ordered CdS0.5Se0.5 [P3m1]
functional: Stillinger-Weber (force field)
V/N: 26.2 Å^3/atom

Cr2SeTe [P3m1], on the lattice of Mn2SeTe
functional: DFT (PBE)
electronic density of states near the Fermi level (within about 0.2 eV): 1.193 states/eV per atom
average Fermi velocity: 2.701 10⁵ m/s
highest spin moment of any atom: 3.373 Bohr magnetons

BiSbTe3, sheet, +3% biaxial strain in its plane
functional: DFT (PBEsol)
E_vac − E_VBM: 5.32 eV

elpasolite-type Cs2AgInF6
functional: DFT (PBE)
remark: doubtful
harmonic mean of the directional hole effective masses: 1.952 mₑ

Hf1 N5 Ti2 Zr2 [Immm]
functional: DFT (PBE)
remark: doubtful: it includes the strain energy of another functional's geometry
E_f: -1.90 eV per atom

Al1 In1 N3 Sc1 [P3m1]
functional: DFT (PBEsol)
remark: without LO-TO splitting
highest Γ-point phonon frequency: 662 cm⁻¹

ordered NiGe0.25Si0.75 [R3], -1.2% [1-100] uniaxial strain
functional: MACE-MPA-0 (machine-learned potential)
E_strain: 0.922 meV atom⁻¹
uniaxial stress σ (positive in tension): -2.144 GPa

C1 Si3 Ti5 [P63/mcm], under biaxial strain of +0.5% in the (0001) plane
functional: CHGNet 0.3.0 (machine-learned potential)
E_strain: 0.548 meV atom⁻¹
average in-plane normal stress (+ tensile, − compressive): 1.176 GPa

Ag2 K1 P1 S4 [I-42m], under biaxial strain of +3% in the (100) plane
functional: DFT (PBE)
theoretical minimum direct band gap: 1.956 eV

InGaAl2O6 [Cm]
functional: DFT (PBE)
harmonic mean of the directional hole effective masses: 3.234 mₑ

C1 Nb1 Si1 Ti1 [R3m], at p = 6 GPa
functional: DFT (LDA)
electronic density of states near the Fermi level (within about 0.2 eV): 0.588 states/eV per atom
average Fermi velocity: 4.216 10⁵ m/s

C1 Ge1 Si2 [P-4m2], under biaxial strain of -1% in the (001) plane
functional: DFT (LDA)
electronic density of states near the Fermi level (within about 0.2 eV): 0.222 states/eV per atom
E_strain: 2.322 meV atom⁻¹
average in-plane normal stress (+ tensile, − compressive): -2.218 GPa